First-principles data

* Hg3 Mg4 Se7 in R3: PET-OMat-S (machine-learned potential) Voigt–Reuss–Hill shear modulus 15.29 GPa, modulus of elasticity (Hill average) 41.07 GPa, single-crystal elastic constant C11 68.39 GPa, single-crystal elastic constant C12 33.20 GPa, single-crystal elastic constant C13 28.84 GPa, single-crystal elastic constant C33 73.00 GPa
* Cd4 Mg2 Se5 Te1 in Cm: PET-OMat-S (machine-learned potential) Voigt–Reuss–Hill shear modulus 15.00 GPa, modulus of elasticity (Hill average) 40.26 GPa, largest normal-mode wavenumber at the simulation cell's Brillouin-zone center 278.4 cm⁻¹, polycrystalline Poisson's ratio ν (Hill average) 0.342, v_L (polycrystal) 3.647 km s⁻¹, transverse elastic wave velocity in the polycrystal 1.785 km s⁻¹
* Co3 Fe2 Ni1 in P4mm: EAM (force field) Voigt–Reuss–Hill shear modulus 51.58 GPa, modulus of elasticity (Hill average) 138.9 GPa, single-crystal elastic constant C11 255.2 GPa, single-crystal elastic constant C12 62.16 GPa, single-crystal elastic constant C13 140.6 GPa, single-crystal elastic constant C33 163.8 GPa
* Pb4 S1 Se2 Te1 in R3m: SevenNet-l3i5 (machine-learned potential) Voigt–Reuss–Hill shear modulus 21.50 GPa, modulus of elasticity (Hill average) 55.54 GPa, single-crystal elastic constant C11 71.17 GPa, single-crystal elastic constant C12 26.74 GPa, single-crystal elastic constant C13 35.34 GPa, single-crystal elastic constant C33 62.42 GPa
* LuInOSe2 in P4/nmm: r²SCAN Voigt–Reuss–Hill shear modulus 33.41 GPa, modulus of elasticity (Hill average) 88.18 GPa, single-crystal elastic constant C11 144.3 GPa, single-crystal elastic constant C12 49.28 GPa, single-crystal elastic constant C13 57.10 GPa
* Au4 Mg1 Ti1 in Cmmm: PET-OMAD-S (machine-learned potential) Voigt–Reuss–Hill shear modulus 48.48 GPa, modulus of elasticity (Hill average) 130.2 GPa, polycrystalline Poisson's ratio ν (Hill average) 0.343, v_L (polycrystal) 3.771 km s⁻¹, transverse elastic wave velocity in the polycrystal 1.842 km s⁻¹, Debye temperature (elastic) 241.2 K
* Ru2 V1 Zn1 in P4/mmm: PET-OMAD-S (machine-learned potential) Voigt–Reuss–Hill shear modulus 94.72 GPa, modulus of elasticity (Hill average) 249.6 GPa, single-crystal elastic constant C11 368.0 GPa, single-crystal elastic constant C12 172.4 GPa, single-crystal elastic constant C13 169.5 GPa, single-crystal elastic constant C33 301.6 GPa
* Al1 Mg2 Y3 in P-3m1: PET-OMAD-S (machine-learned potential) Voigt–Reuss–Hill shear modulus 25.17 GPa, modulus of elasticity (Hill average) 64.01 GPa, single-crystal elastic constant C11 97.70 GPa, single-crystal elastic constant C12 28.09 GPa, single-crystal elastic constant C13 14.96 GPa, single-crystal elastic constant C33 109.2 GPa